Computed values

| Compound | Symmetry | Case | Theory | Remark | Direction-averaged hole mass m_h (harmonic mean) [m₀] |
|---|---|---|---|---|---|
| AlB₅N₃P₃ | No. 187 | - | rev-vdW-DF2 | - | 0.203 |
| SnSi3S8 | C2 | +3.6% shear strain between [010] and [001] | PW91 | doubtful | 1.528 |
| ordered AlAs₀.₈₇₅Sb₀.₁₂₅ | No. 6 | uniaxially strained by -2.4% along [010] | DFT-LDA | doubtful | 0.282 |
| GaNbC₂ | No. 186 | - | RPBE | - | 0.652 |